* Ir(111)-(2×2) with 0.25 ML of O in fcc sites, Ta atom (bonded to 5 Cl, and to O of the surface) of intact adsorbed TaCl5, adsorbed at an areal density of 0.98/nm²: RPBE ΔSCF on r2SCAN+rVV10 geometries (remark: its lab check passed, but had no case like this; its calibration, in a metal, may not carry over; at best metastable, as a reacted form is lower; a bond of the surface opens; less sure for a transition metal in a compound) Ta 4f7/2 binding energy (referenced to the Fermi level, calibrated to one measured line) 24.58 eV
* bare W(110) slab, Ta atom (in Cl4Ta; bonded to 4 Cl, and to 4 W of the surface) of reacted TaCl5 (split into Cl4Ta (on W) and Cl (on W)), adsorbed at an areal density of 0.88/nm²: RPBE ΔSCF on r2SCAN+rVV10 geometries (remark: its lab check passed, but had no case like this; its calibration, in a metal, may not carry over; other products may be lower; less sure for a transition metal in a compound) Ta 4f7/2 binding energy (referenced to the Fermi level, calibrated to one measured line) 23.51 eV
* bare Mo(110) slab, Ta atom (in C8H24N4Ta; bonded to 4 N, and to Mo of the surface) of the adsorbed product of the step Ta(NMe2)5 → Ta(NMe2)4* + NMe2*, adsorbed at an areal density of 0.89/nm²: PBEsol ΔSCF on r2SCAN+rVV10 geometries (remark: its lab check passed, but had no case like this; its calibration, in a metal, may not carry over; the product may have lower forms; less sure for a transition metal in a compound) Ta 4f7/2 binding energy (referenced to the Fermi level, calibrated to one measured line) 23.64 eV
* bare cubic TaN(100), distorted, surface Ta atom (bonded to H and 4 N, and to Si of the adsorbate; 0.5 Å below the adsorbate-free surface's top heavy atom; one of 2 alike) beside reacted trisilylamine (split into SiH2 (on N and Ta), 3 × H (on Ta) and H4NSi2 (on N and Ta)), coverage 0.65 per nm²: r2SCAN ΔSCF on r2SCAN+rVV10 geometries (remark: its lab check passed, but had no case like this; the thin slab distorts; the surface is metastable, as it has a lower form; the slab is probably too thin, so it may be 0.4 eV off; its calibration, in a metal, may not carry over; other products may be lower) Ta 4f7/2 binding energy (referenced to the Fermi level, calibrated to one measured line) 23.26 eV
* low-cristobalite SiO2 (101) facet terminated by single silanols at 4.9/nm², Ta atom (in C8H24N4Ta; bonded to 4 N, and to O of the surface) of the adsorbed product of the step O-H* + Ta(NMe2)5 → O-Ta(NMe2)4* + HNMe2, adsorbed at an areal density of 0.61/nm²: PBEsol ΔSCF on r2SCAN+rVV10 geometries (remark: its lab check passed, but had no case like this; its calibration, in a metal, may not carry over; the product may have lower forms; less sure for a transition metal in a compound) binding energy Eb of the tantalum 4f7/2 level with respect to the vacuum level of the surface without adsorbates (calibrated to one measured line) 29.77 eV
* bare Ta(110) slab, surface Ta atom (bonded to 10 Ta, and to Cl of the adsorbate; level with the adsorbate-free surface's top heavy atom; one of 2 alike) beside reacted HCl (split into Cl (on Ta) and H (on Ta)), adsorbed at an areal density of 0.81/nm²: r2SCAN ΔSCF on r2SCAN+rVV10 geometries (remark: other products may be lower) Ta 4f7/2 binding energy (referenced to the Fermi level, calibrated to one measured line) 22.07 eV, ΔBE(Ta 4f7/2) vs. the substrate peak 0.51 eV, initial-state contribution to the Ta 4f7/2 core-level shift relative to the substrate peak 0.61 eV, Ta 4f7/2 XPS shift due to final-state effects, measured from the substrate's own peak -0.10 eV
* clean (100) surface of silicon with p(2×2) ordering of buckled dimers, Ta atom (in Cl4Ta; bonded to 4 Cl, and to Si of the surface) of reacted TaCl5 (split into Cl4Ta (on Si) and Cl (on Si)), adsorbed at an areal density of 0.85/nm²: PBEsol ΔSCF on r2SCAN+rVV10 geometries (remark: its lab check passed, but had no case like this; its calibration, in a metal, may not carry over; other products may be lower; less sure, as electrons probably drifted into a level that the hole pulls down; less sure for a transition metal in a compound) binding energy Eb of the tantalum 4f7/2 level with respect to the vacuum level of the surface without adsorbates (calibrated to one measured line) 29.66 eV
* clean α-Al2O3(0001) slab, Ta atom (bonded to 5 Cl, and to 3 O of the surface) of intact adsorbed TaCl5, adsorbed at an areal density of 0.73/nm²: PBEsol ΔSCF on r2SCAN+rVV10 geometries (remark: its lab check passed, but had no case like this; its calibration, in a metal, may not carry over; less sure, as electrons probably drifted into a level that the hole pulls down; less sure for a transition metal in a compound) binding energy Eb of the tantalum 4f7/2 level with respect to the vacuum level of the surface without adsorbates (calibrated to one measured line) 31.78 eV
* hydroxylated m-HfO2(-111) slab with 2.3 singly coordinated and 2.3 bridge-bonded OH groups per nm² of surface, Ta atom (in Cl4Ta; bonded to 4 Cl, and to 2 O of the surface) of the adsorbed product of the step O-H* + TaCl5 → O-TaCl4* + HCl, adsorbed at an areal density of 0.76/nm²: HSE06 ΔSCF on r2SCAN+rVV10 geometries (remark: its lab check passed, but had no case like this; its calibration, in a metal, may not carry over; the product may have lower forms; less sure for a transition metal in a compound) binding energy Eb of the tantalum 4f7/2 level with respect to the vacuum level of the surface without adsorbates (calibrated to one measured line) 31.58 eV
* bare Rh(111) slab, Ta atom (bonded to 5 F, and to Rh of the surface) of intact adsorbed TaF5, adsorbed at an areal density of 1.01/nm²: PBEsol ΔSCF on r2SCAN+rVV10 geometries (remark: its lab check passed, but had no case like this; its calibration, in a metal, may not carry over; less sure for a transition metal in a compound) Ta 4f7/2 binding energy (referenced to the Fermi level, calibrated to one measured line) 25.60 eV
* clean TaC(100): RPBE ΔSCF on r2SCAN+rVV10 geometries (remark: its lab check passed, but had no case like this; its calibration, in a metal, may not carry over) bulk Ta 4f7/2 BE (interior line, vs. EF, calibrated to one measured peak) 23.48 eV
* Ru(0001) surface with a monolayer of hydrogen adsorbed at fcc hollow sites, Ta atom (in C10H31N5Ta, which has no bond to the surface; bonded to 5 N) of reacted Ta(NMe2)5 (turned into C10H31N5Ta (with H from the slab, with no bond to the surface)), adsorbed at an areal density of 0.99/nm²: r2SCAN ΔSCF on r2SCAN+rVV10 geometries (remark: its lab check passed, but had no case like this; its calibration, in a metal, may not carry over; other products may be lower; the hole is probably overscreened in this small cell; a charge-transfer final state, so the main line may lie higher; less sure for a transition metal in a compound) Ta 4f7/2 binding energy (referenced to the Fermi level, calibrated to one measured line) 25.08 eV